Simulation summary

With r2SCAN, we obtain for NaPtO$_{6}$I (P312, trigonal) a lowest ω$_{opt}$(Γ) (< 0 if imaginary) of 167.1 cm-1, an orientationally averaged electronic relative permittivity ε$_{r}$,∞ of 4.221, a n$_{avg}$ (long-wavelength limit, mean over directions) of 2.054 and a Δn (n$_{e}$ − n$_{o}$) of -0.608.
With PBEsol, we obtain for Pd$_{2}$Au$_{2}$Al (I4/mmm, tetragonal) a lowest ω$_{opt}$(Γ) (< 0 if imaginary) of 70.83 cm-1, a phonon-limited basal-plane resistivity at room temperature of 5.991 μΩ·cm, an e-ph resistivity at room temperature (I ∥ c) of 6.428 μΩ·cm, an electron-phonon interaction constant lambda of 0.228 and a conduction-electron mean free path at room temperature of 20.73 nm.
With PBEsol, we obtain for Sc$_{3}$AsS$_{2}$ (Immm, orthorhombic) a lowest ω$_{opt}$(Γ) (< 0 if imaginary) of 119.2 cm-1.
Calculations on Cs2TlTaSe4 (I-42m) with rev-vdW-DF2 yield a lowest ω$_{opt}$(Γ) (< 0 if imaginary) of 27.97 cm-1.
With PET-OMAD-S (machine-learned potential), we obtain for InGaN$_{2}$ (P3m1, trigonal) (-2% uniaxial strain along [0001]) a lowest ω$_{opt}$(Γ) (< 0 if imaginary) of 102.0 cm-1.
With PET-MAD-S 1.6 (machine-learned potential), we obtain for WCo (Pmma, orthorhombic) a lowest ω$_{opt}$(Γ) (< 0 if imaginary) of 41.10 cm-1.
Calculations on CaZrBi2 (R-3m) with r2SCAN yield a lowest ω$_{opt}$(Γ) (< 0 if imaginary) of 86.47 cm-1.
Calculations on B-type Y$_{2}$O$_{3}$ (+2.25% uniaxial strain along [100], other dimensions held) with HSE06 yield a lowest ω$_{opt}$(Γ) (< 0 if imaginary) of 90.28 cm-1.
With HSE06+D3(BJ), we obtain for laitakarite (Bi$_{4}$Se$_{2}$S) a lowest ω$_{opt}$(Γ) (< 0 if imaginary) of 29.40 cm-1.
Calculations on WNi$_{2}$ (Immm, orthorhombic) (+2% biaxial strain in the (001) plane) with HSE06 yield a lowest ω$_{opt}$(Γ) (< 0 if imaginary) of 127.9 cm-1.
With PBEsol, we obtain for Pb$_{2}$Zn$_{2}$STe$_{2}$Se (Pm, monoclinic) a lowest ω$_{opt}$(Γ) (< 0 if imaginary) of 24.72 cm-1.
Calculations on CdSe (P2$_{1}$/m, monoclinic) (at 1.5 GPa) with PBEsol yield a lowest ω$_{opt}$(Γ) (< 0 if imaginary) of 27.59 cm-1.
With r²SCAN+D3(BJ), we obtain for PtTe (R$\bar{3}$m, rhombohedral) (+0.8% biaxial strain in the (0001) plane) a lowest ω$_{opt}$(Γ) (< 0 if imaginary) of 86.76 cm-1.
With PBEsol, we obtain for ScCa$_{2}$BiO$_{6}$ (R3, rhombohedral) (+1.12% shear strain between [0001] and [11-20]) a lowest ω$_{opt}$(Γ) (< 0 if imaginary) of 169.4 cm-1, an orientationally averaged electronic relative permittivity ε$_{r}$,∞ of 4.940 and a n$_{avg}$ (long-wavelength limit, mean over directions) of 2.223.
With BEEF-vdW, we obtain for 1T-NbSe2 (P-3m1) (+1.8% shear strain between [11-20] and [0001]) a lowest ω$_{opt}$(Γ) (< 0 if imaginary) of 140.8 cm-1.
With r2SCAN, we obtain for Fe$_{3}$Co$_{4}$Ge$_{2}$ (P$\bar{3}$m1, trigonal) a lowest ω$_{opt}$(Γ) (< 0 if imaginary) of 122.6 cm-1.